DFT results

Crystal & Symmetry & System & Method & Remark & Result \\
\hline
FeMnTi$_2$ & No. 225 & - & r2SCAN & doubtful & a 5.920 angstrom \\
PdSbV$_6$ & No. 200 & - & PBEsol & - & a 4.820 angstrom \\
Zr4VCN4 & Cm & - & r2SCAN & - & a 5.556 angstrom; cell parameter along the b axis 3.209 angstrom; unit-cell parameter c 13.06 angstrom \\
C$_2$SSbZr$_4$ & No. 187 & Sc replacing Zr (site 1 of 2), substituted fraction x = 1/16 & r2SCAN & - & a 3.438 angstrom; unit-cell parameter c 13.09 angstrom; ⟨d$_{NN}$⟩ (dopant site, 3-fold coordination) 2.345 angstrom; atomic volume change ΔΩ/Ω$_0$ -0.112 % \\
θ-TaN & P-6m2 & H substituting for N, 25% H & r2SCAN & - & a 2.930 angstrom; unit-cell parameter c 2.896 angstrom; atomic volume change ΔΩ/Ω$_0$ 0.550 % \\
W2B & I4/mcm & Ni substituting for W, 1 in 16 & r2SCAN & - & a 5.543 angstrom; unit-cell parameter c 4.719 angstrom; ⟨d$_{NN}$⟩ (dopant site, 15-fold coordination) 2.729 angstrom; atomic volume change ΔΩ/Ω$_0$ -1.476 % \\
L12 FeNi$_3$ & - & Ti replacing Fe, 25% Ti substitution & PBEsol & - & a 3.508 angstrom; ⟨d$_{NN}$⟩ (dopant site, 12-fold coordination) 2.501 angstrom; atomic volume change ΔΩ/Ω$_0$ 1.795 % \\
CuIrZn$_6$ & No. 25 & Au replacing Cu, substituted fraction x = 1/4 & r2SCAN & - & a 4.293 angstrom; cell parameter along the b axis 5.319 angstrom; unit-cell parameter c 4.782 angstrom; ⟨d$_{NN}$⟩ (dopant site, 12-fold coordination) 2.734 angstrom; atomic volume change ΔΩ/Ω$_0$ 1.520 % \\
In2Al5P3As4 & R3m & Sn substituting for P (next to 4 Al), 1 in 9 & r2SCAN & - & a 4.072 angstrom; unit-cell parameter c 69.48 angstrom; ⟨d$_{NN}$⟩ (dopant site, 4-fold coordination) 2.640 angstrom; atomic volume change ΔΩ/Ω$_0$ 1.864 % \\
InPt$_2$ScSr & No. 119 & Nb replacing Sc, substituted fraction x = 1/5 & r2SCAN & - & a 4.357 angstrom; unit-cell parameter c 11.96 angstrom; ⟨d$_{NN}$⟩ (dopant site, 8-fold coordination) 2.865 angstrom; atomic volume change ΔΩ/Ω$_0$ -0.751 % \\
GeSi & No. 58 & - & r2SCAN & - & a 5.546 angstrom; cell parameter along the b axis 7.836 angstrom; unit-cell parameter c 3.922 angstrom \\
AlCTi$_3$ & No. 166 & Pb replacing Ti, substituted fraction x = 1/21 & r2SCAN & - & a 5.944 angstrom; unit-cell parameter c 7.260 angstrom; ⟨d$_{NN}$⟩ (dopant site, 2-fold coordination) 2.323 angstrom; atomic volume change ΔΩ/Ω$_0$ 1.942 % \\
Mg4Cu5Zn & P4/mmm & - & r2SCAN & - & a 3.090 angstrom; unit-cell parameter c 15.27 angstrom \\
Pd2AuSi4 & R-3m & - & r2SCAN & - & a 3.881 angstrom; unit-cell parameter c 26.33 angstrom; mass density 7.574 g/cm³; mean nearest-neighbor separation 2.500 angstrom; minimum nearest-neighbour distance 2.423 angstrom \\
SSeTeZn$_3$ & No. 5 & Ga replacing Zn (next to 2 S and 2 Se), substituted fraction x = 1/15 & r2SCAN & - & a 5.780 angstrom; cell parameter along the b axis 17.03 angstrom; unit-cell parameter c 4.120 angstrom; ⟨d$_{NN}$⟩ (dopant site, 4-fold coordination) 2.552 angstrom; atomic volume change ΔΩ/Ω$_0$ 1.178 % \\
Ir$_2$NbRh & No. 123 & Ta replacing Nb, 12.5% Ta substitution & r2SCAN & - & a 3.895 angstrom; unit-cell parameter c 3.874 angstrom; ⟨d$_{NN}$⟩ (dopant site, 12-fold coordination) 2.749 angstrom; atomic volume change ΔΩ/Ω$_0$ -0.013 % \\